DFT results

When a configurationally random alloy of Pb0.933Ag0.067Te in Fm-3m is calculated with r²SCAN+rVV10, the formation energy from the elements is -0.44 eV atom⁻¹.
We ran r²SCAN+rVV10 on a configurationally random alloy of Bi1.75Cr0.25Te3 in R-3m and found that its formation energy from the elements is -0.27 eV atom⁻¹.
We ran r²SCAN on a configurationally random alloy of BeTe0.923S0.077 in F-43m and found that its formation energy from the elements is -0.50 eV atom⁻¹.
We ran r²SCAN on monoclinic Cu2Al2SeS3 in C2 and found that its formation energy from the elements is -0.91 eV atom⁻¹.
When GeSi7O16 in P3121 is calculated with r²SCAN, the formation energy from the elements is -2.86 eV atom⁻¹.
When monoclinic sodium uranium bromide NaUBr4 in C2/m is calculated with r²SCAN+rVV10, the formation energy from the elements is -1.71 eV atom⁻¹.
We ran r²SCAN on monoclinic scandium tantalum nitride Sc5TaN6 in C2/m and found that its formation energy from the elements is -2.08 eV atom⁻¹.
When monoclinic lanthanum cobalt platinum oxide La2CoPtO6 in P2_1/c is calculated with r²SCAN+U, the formation energy from the elements is -2.47 eV atom⁻¹.
We ran r²SCAN+U on monoclinic SrCrP2O7 in P2_1/c and found that its formation energy from the elements is -2.75 eV atom⁻¹.
We ran r²SCAN on a configurationally random alloy of Nb0.5V1.5CAs in P6_3/mmc and found that its formation energy from the elements is -0.62 eV atom⁻¹.
When perovskite strontium stannate in Pnma is calculated with r²SCAN, the formation energy from the elements is -2.48 eV atom⁻¹.
We ran r²SCAN on a configurationally random alloy of In0.208Al1.792O3 in R-3c and found that its formation energy from the elements is -3.10 eV atom⁻¹.
When a configurationally random alloy of SrIn0.25Y1.75O4 in Pnma is calculated with r²SCAN, the formation energy from the elements is -3.45 eV atom⁻¹.
We ran r²SCAN+rVV10 on a configurationally random alloy of CdS0.114Se0.886 in P6_3mc and found that its formation energy from the elements is -0.73 eV atom⁻¹.
We ran r²SCAN on trigonal ordered Ge0.75Si0.25O2 in P3_221 and found that its formation energy from the elements is -2.07 eV atom⁻¹.
We ran r²SCAN on a configurationally random alloy of Ba2Ir0.733Sn0.267O4 in I4/mmm and found that its formation energy from the elements is -2.26 eV atom⁻¹.